{"compound": "MgNi2In4", "space_group": "R-3m", "system": "(11-20) surface, 10.7 Å film", "method": "PET-OMat-S (machine-learned potential)", "surface formation energy [J/m²]": 0.75}